Calculations on Ga3Al5N8 (space group Cm) with DFT (PBE) yield a reciprocal of the direction-averaged inverse hole effective mass of 0.659 m₀.
With mBJ, we obtain for HfSiC2 (space group P6_3mc) (+1.6% (0001) biaxial strain, out-of-plane dimension fixed) (remark: doubtful) a reciprocal of the direction-averaged inverse hole effective mass of 1.411 m₀.